zincblende Sn0.5Ge0.5 was studied in revPBE (remark: doubtful), where its N(E) within ~0.2 eV of E_F equals 0.052 states/eV per atom.